Simulation summary

Within ωB97X-D3(BJ), the TS for the homogeneous vapor-phase exchange of ligands that converts SiF(CH3)3 and Al(CH3)3 into Si(CH3)4 and Al(CH3)2F (singlet path) is found to have a Si-F distance (breaking bond) of 1.87 Å, a Mayer bond order for the Si-F bond being cleaved of 0.52, an Al-C distance (breaking bond) of 2.05 Å, a Mayer bond order for the Al-C bond being cleaved of 0.71, an interatomic distance R(Si-C) of the incipient bond of 2.46 Å and a Mayer's bond order for the nascent silicon-carbon bond of 0.41.
The Si-F complex (substitutional Si and off-center substitutional F on two Mo sites) in cubic Mo (#229) (108-site supercell) was studied in DFT-r2SCAN, where its Si–F interatomic distance (most energetically favourable geometry identified) equals 2.65 Å.
the reactant complex of the gas-phase ligand exchange MoF5 + SiH(CH3)3 → MoHF4 + SiF(CH3)3 (doublet) was studied in ωB97X-D3(BJ), where its r(Si–F) for the bond made in the reaction equals 3.20 Å and its Mayer bond order of the Si–F bond formed in the reaction equals 0.00.
an intermediate of the gas-phase ligand exchange RhHF5 + SiH4 → RhH2F4 + SiH3F (quartet, whose only reacting bonds are the old Rh-F and the new Si-F) was studied in ωB97X-D3(BJ), where its r(Si–F) for the bond made in the reaction equals 1.65 Å and its Mayer bond order of the Si–F bond formed in the reaction equals 0.86.
the PtClF5···SiCl3F product complex formed by gas-phase ligand exchange between PtF6 and SiCl4 (triplet) was studied in ωB97X-D3(BJ), where its r(Si–F) for the bond made in the reaction equals 1.57 Å and its Mayer bond order of the Si–F bond formed in the reaction equals 1.22.
the transition state of the gas-phase ligand exchange RuOF4 + SiH(CH3)3 → RuH(O)F3 + SiF(CH3)3 (singlet path) was studied in ωB97X-D3(BJ), where its interatomic distance R(Si-F) of the incipient bond equals 2.26 Å and its Mayer's bond order for the nascent silicon-fluorine bond equals 0.21.
the transition state of the gas-phase ligand exchange NbH2F3 + SiH4 → NbH3F2 + SiH3F (singlet path) was studied in ωB97X-D3(BJ), where its interatomic distance R(Si-F) of the incipient bond equals 1.75 Å and its Mayer's bond order for the nascent silicon-fluorine bond equals 0.69.
the reactant complex of the gas-phase protolysis SiF3OH + H2O → SiF2(OH)2 + HF (singlet) was studied in ωB97X-D3(BJ), where its length of the Si–F bond that is cleaved in the reaction equals 1.58 Å, its bond order (Mayer) of the Si–F bond broken on going from reactants to products equals 1.14, its length of the H–O bond that is cleaved in the reaction equals 0.97 Å, its bond order (Mayer) of the H–O bond broken on going from reactants to products equals 0.99, its r(Si–O) for the bond made in the reaction equals 3.64 Å and its Mayer bond order of the Si–O bond formed in the reaction equals 0.03.